Computed values

[r2SCAN+U] manganese(III) fluoride (space group P-1): magnetic moment = 1.00 μB/atom
[r2SCAN+rVV10 shifted to the HSE06 gap] Nb3TeCl7 (space group P-3m1): refractive index at 589 nm (across c) = 2.41, refractive index at 589 nm (along c) = 2.46
[DFT-r2SCAN] CuCo6Y12 (space group Im-3): mean Bader basin volume (Y) = 20.2 Å³, mean Bader basin volume (Co) = 25.6 Å³, mean Bader basin volume (Cu) = 38.6 Å³
[DFT-r2SCAN] BaFe2In9 (space group P6/mmm): magnetic moment = 0.00 μB/atom
[r2SCAN+rVV10] ErTlGeBr6 (space group P312): electron effective mass = 1.20 m_e
[DFT-r2SCAN] SnIrAs (space group P21/c): electrons per atom (filled shells, Ir 5d) = 8.1, band centre from the Fermi level (filled shells, Ir 5d) = -2.89 eV, electrons per atom (filled shells, Sn 5s) = 1.5, band centre from the Fermi level (filled shells, Sn 5s) = -6.88 eV, electrons per atom (filled shells, Sn 5p) = 2.4, band centre from the Fermi level (filled shells, Sn 5p) = -3.03 eV
[r2SCAN+U shifted to the HSE06 gap] NiPbF6 (space group R-3): refractive index at 589 nm (across c) = 1.69, refractive index at 589 nm (along c) = 1.71
[DFT-r2SCAN] Pt2CaGe3 (space group C2/m): volume = 18.7 Å³/atom
[DFT-r2SCAN] RbC2O2 (space group C2/m): electrons per atom (filled shells, Rb 4p) = 6.0, band centre from the valence band top (filled shells, Rb 4p) = -10.30 eV, electrons per atom (filled shells, C 2p) = 2.2, band centre from the valence band top (filled shells, C 2p) = -6.29 eV, electrons per atom (filled shells, O 2p) = 4.8, band centre from the valence band top (filled shells, O 2p) = -4.30 eV
[r2SCAN+rVV10] C6H12Cl2GeSe2 (space group Cmc21): electron density of states mass = 2.3 m_e, effective density of conduction states at 300 K = 8.8e+19 per cm³, distance to the next conduction band = 0.11 eV, hole mass = 0.56 m_e, hole density of states mass = 4.6 m_e, effective density of valence states at 300 K = 2.5e+20 per cm³
[r2SCAN + spin-orbit coupling] petedunnite (ZnCaSi2O6): r2SCAN gap with the coupling = 4.98 eV
[DFT-r2SCAN] AlMn4Mo (space group F-43m): mean Bader basin volume (Mo) = 17.8 Å³, mean Bader basin volume (Mn) = 13.0 Å³, mean Bader basin volume (Al) = 10.4 Å³